Task: estimate the MACE-MPA-0 (machine-learned potential) result for tetragonal Nb$_4$CrMoB$_4$ (#83).
Answer: formation energy per atom -0.7 eV atom⁻¹

Task: estimate the DFT-r2SCAN result for orthorhombic SrCaSn$_2$O$_6$ (#31).
Answer: formation energy per atom -2.5 eV atom⁻¹

Task: estimate the AM05 result for tetragonal CoNi$_2$Ga (#123) (remark: doubtful: it includes the strain energy of another functional's geometry).
Answer: formation energy per atom -0.2 eV atom⁻¹

Q: What does DFT-r2SCAN give for orthorhombic TiTa$_2$CoAl$_8$ (#25)?
A: The formation energy per atom is -0.3 eV atom⁻¹.